Simulation summary

* free-standing brookite TiO2(100) slab with 3 cation layers, Miller indices referred to a 9.2 × 5.4 × 5.1 Å cell, clean surface: r²SCAN on r²SCAN+rVV10 geometries (remark: not checked against measurements; these methods wrongly put other TiO2 phases below rutile) energy relative to the bulk rutile (P42/mnm) phase 630.3 meV per cation, energy of the crystal that it was cut from relative to the bulk rutile (P42/mnm) phase -28.7 meV per cation
* deprotonation of [Ru(C2H3O2)(H2O)5]²⁺ in water to give [Ru(C2H3O2)(OH)(H2O)4]⁺ and H⁺, ligand, in any protonation state: acetate: r²SCAN-D4/SMD//B3LYP-D4 with 12 explicit outer waters (remark: the same calculation in ωB97M-V/SMD missed its lab check; the method's mean absolute error on like measurements is 2.6 log units; a structure keeps a stray imaginary mode) pKa at 25 °C 0.5
* a-Al2O3 with an OH site density of 7.2 sites/nm², reaction tBuCOOH → O2CtBu* + H* (by O-H scission; tBuCOOH = pivalic acid), slab cell with a surface area of 1.11 nm²: r²SCAN+rVV10 (remark: not checked against measurements; one patch of a glass that a learned potential made; the slab has a lower form) reaction energy (from the separated reactants to the adsorbed products, with the surface annealed) -1.62 eV
* BH2OC(CF3)(CHC(CF3)(O)) surface species on Ir(111): r²SCAN+rVV10//rev-vdW-DF2 (remark: the same calculation in rev-vdW-DF2 missed its lab check; a bond is so stretched that an adsorbate may be little more than its pieces; some starts fell apart, so it may be short-lived) adsorption energy (negative if bound) -2.76 eV, formation energy (against BH3(g), H2O(g), CH4(g), HF(g) and H2(g)) 6.22 eV
* amorphous Ga-Zn-O with Ga:Zn = 5:1, O atom (bonded to 1 Ga and 3 Zn; 3.81 Å from the defect) at interstitial H (charge -1; as H on metal; nearest metals Ga at 1.6 Å, Ga at 2.4 Å, Ga at 2.9 Å, Ga at 3.0 Å and Zn at 3.1 Å): r²SCAN (remark: such values missed their lab check; a learned potential made the glass; usually not the lowest form at this charge) quadrupole coupling C_Q of ¹⁷O 2.90 MHz, field-gradient asymmetry η 0.61
* bare (111) facet of bixbyite-structured Y2O3, reaction Y(HCOO)2* + HCOOH(g) → Y(HCOO)3* + H* (on O) at a top Y atom (originally bonded to 5 O), A = 1.94 nm² per surface cell: HSE06-D3(BJ)//r²SCAN+rVV10 (remark: not checked against measurements; a state may be metastable) reaction energy of the ligand's uptake -1.70 eV
* SiCl2F2(ads) on PtSi(011) (b < a < c setting) with outermost Si layer: detailed balance with unit sticking on r²SCAN+rVV10//rev-vdW-DF2 (remark: the same calculation in rev-vdW-DF2 missed its lab check on binding energies) log10 of the desorption rate constant in s⁻¹ (200 °C) 12.6, log10 of the desorption rate constant in s⁻¹ (300 °C) 13.1, log10 of the desorption rate constant in s⁻¹ (400 °C) 13.4
* V_Al on the La-terminated C15 Al2La(331) surface, without reconstruction, thermodynamically most stable termination: r²SCAN (remark: not checked against measurements; uses lower magnetic states in which it wasn't relaxed; this ideal face wouldn't be stable in equilibrium) Vineyard attempt frequency (along [-110]) 60 THz, magnitude of the saddle's imaginary frequency (along [-110]) 2.7 THz
* wurtzite Al0.83Sc0.17N with La on 12.5% of the cation sites, stress-free, one quasi-random Al34Sc8La6N48 cell: r²SCAN+rVV10 effective coordination number of N 3.5, mean bond length of N 1.947 Å
* (In, W) co-doped rutile TiO2 with 2 In and 1 W on Ti sites in 8 formula units, Imm2 symmetry, lowest in energy of the configurations tested, zero-stress cell, axes as in ideal rutile (a ≤ b), single domain at constant strain and 0 K: r²SCAN+rVV10 with its own Born charges and ε∞ (remark: this method missed its lab check; the cell is polar, so this may be a frozen ferroelectric's response; undoped rutile TiO2 comes out much too soft) static permittivity along a 98.8, static permittivity along b 98.8, static permittivity along c 53.7
* Ru(C10H8N2)(H2O)4³⁺ (aq), octahedral, doublet, ligand bound by 2 ring N; ligand, in any protonation state: 2,2′-bipyridine: B3LYP-D4/C-PCM with no outer waters highest harmonic wavenumber 3784 cm-1
* Mo(acac)2* → Mo(CH3C(O)CHC(CH2)O)(acac)* + H* on Mo(321), acac: acetylacetonate: optB88-vdW//rev-vdW-DF2 (remark: the same calculation in rev-vdW-DF2 missed its lab check) activation barrier from the adsorbed reactant 0.13 eV
* amorphous In-Ga oxide (In:Ga = 3:1), Ga atom (bonded to 4 O; 2.82 Å from the defect) at an O vacancy holding two H (charge 0; as two H on metals; the missing O was bonded to 1 In and 2 Ga; nearest metals Ga at 1.8 Å, In at 2.2 Å, Ga at 2.5 Å, Ga at 2.9 Å and Ga at 3.5 Å): HSE06 on r²SCAN geometries (remark: such values missed their lab check; a learned potential made the glass; the sign means little, as η is near 1) quadrupole coupling C_Q of ⁷¹Ga -10.5 MHz
* the gas-phase ion-pair formation e⁻ + SeO(OH)2 → Se(OH)2⁺ + O⁻ + e⁻: PBE0-D3(BJ)//ωB97X-D3(BJ) (remark: not checked against measurements) thermochemical threshold energy at 0 K 11.37 eV
* a shorted capacitor of polar (Pca21) Hf0.5Zr0.5O2 (001) between Mo(110) electrodes, 8 cation planes thick, ordered alloy, bcc Mo strained to fit the film, abrupt single-domain model, polarization counted from cubic fluorite, with Nb in place of all the outermost cations and 1/2 O added for each outermost cation at its top interface, polarized away from the top interface: PBEsol on r²SCAN+rVV10 geometries (remark: not checked against measurements) shift of the top interface's electron barrier from the stoichiometric interface's 0.42 eV
* Cu impurity at the Σ5 (210)[001] symmetric tilt grain boundary in face-centered cubic Al, solute coverage of one atom per 0.89 nm²: r²SCAN (remark: not checked against measurements) free-surface segregation energy from a substitutional site in bulk Al (negative if bound) (solute at its most stable site on either fracture surface) -0.19 eV